DFT results

Formula	System	Functional	Remark	A_iso(⁶⁷Zn) [MHz]	Smallest-magnitude principal component of the zinc-67 hyperfine interaction [MHz]	Intermediate-magnitude principal value of the ⁶⁷Zn hyperfine tensor [MHz]	Largest-magnitude principal value of the ⁶⁷Zn hyperfine tensor [MHz]
amorphous InGaZnO₄ generated with a cooling rate of 270 K/ps	Zn atom (neighbours O at 1.88, 1.90 and 1.95 Å; nearest metal Zn at 3.07 Å; 2.02 Å from the defect) at an O vacancy (charge +1; the missing O was bonded to 1 Ga and 2 Zn; nearest metals Ga at 1.6 Å, Zn at 2.0 Å, Zn at 2.4 Å, Ga at 2.7 Å and Ga at 2.7 Å)	DFT-r2SCAN	not checked against measurements; a learned potential made the glass; the isotropic part lacks core polarization; this form is never the stable one in HSE06	8.0	3.3	5.1	15.5
amorphous In-Ga-Zn-O (In:Ga:Zn = 1:3:6)	Zn atom (neighbours O at 1.87, 1.96, 2.01 and 2.08 Å; nearest metal Zn at 2.93 Å; 3.71 Å from the defect) at interstitial H (charge 0; as H on metal; nearest metals Zn at 1.7 Å, Zn at 1.7 Å, Zn at 2.8 Å, Zn at 3.0 Å and Zn at 3.1 Å)	LAK on r2SCAN geometries	a learned potential made the glass; the structure isn't a minimum in HSE06; the isotropic part lacks core polarization; this form is never the stable one in HSE06	-8.9	-7.9	-8.8	-10.0